{"compound": "a-InGaZnO (In:Ga:Zn = 1:4:1)", "system": "O atom (bonded to 2 In and 2 Ga; 2.94 Å from the defect) at an O vacancy (charge 0; the missing O was bonded to 2 Ga and 1 Zn; nearest metals Ga at 1.5 Å, Ga at 1.6 Å, Zn at 2.2 Å, Zn at 3.6 Å and Zn at 3.6 Å)", "method": "DFT-r2SCAN", "remark": "such values missed their lab check; a learned potential made the glass", "¹⁷O quadrupole coupling constant (C_Q) [MHz]": 4.83, "quadrupolar asymmetry parameter ηQ": 0.86}
{"compound": "amorphous In-Ga oxide (In:Ga = 1:5)", "system": "O atom (bonded to 1 In and 2 Ga at 1.82 to 2.05 Å), defect-free, quenched sample 6", "method": "DFT-r2SCAN", "remark": "such values missed their lab check; a learned potential made the glass", "¹⁷O quadrupole coupling constant (C_Q) [MHz]": 5.23, "quadrupolar asymmetry parameter ηQ": 0.33}